Calculated properties

With DFT (r2SCAN), we obtain for cleavage along a (111) plane doped with Cr at Ir sites in Ir (iridium) [Fm-3m, cubic] (Γ_Cr = 3.91 nm⁻² (1 per 4 primitive 2D cells), cell charge q = 0, cut between atomic planes spaced by 2.22 Å, post-cleavage state with Cr on the geometry-optimized surface) (remark: r2SCAN probably overstates the clean faces' magnetism) an E_vac − E_F (of the face with Cr) of 5.3 eV.
Calculations on cleavage along a (100) plane doped with Si at Cu sites in Cu (copper) [Fm-3m, cubic] (Γ_Si = 3.92 nm⁻² (1 per 4 primitive 2D cells), cell charge q = 0, cut between atomic planes spaced by 1.79 Å, post-cleavage state with Si on the geometry-optimized surface) with DFT (r2SCAN) yield an E_vac − E_F (of the face with Si) of 4.5 eV.
With DFT (r2SCAN), we obtain for the (210) face of NiAl (nickel monoaluminide) [Pm-3m, cubic] (relaxed 1×1 slab, thickness 15.4 Å, interlayer spacing at the cut 0.64 Å, one side Ni-terminated and the other Al-terminated) (remark: r2SCAN probably overstates the clean faces' magnetism) an E_vac − E_F (on the side cut with Ni outermost) of 4.6 eV and an E_vac − E_F (on the side cut with Al outermost) of 4.4 eV.
Experimentally, TiN (Fm-3m) has a work function of 3.74 eV. With LDA on rescaled PBEsol geometries, we obtain for the (243) face of TiN (titanium nitride) [Fm-3m, cubic] (unreconstructed, vicinal to Ti-terminated (111), lowest-energy step-edge termination (PBEsol, midway chemical potentials), least-coordinated atom Ti with 3 neighbours, 1 excess N atom per period relative to bulk and terraces) (remark: not checked against measurements) an E_vac − E_F of 4.2 eV.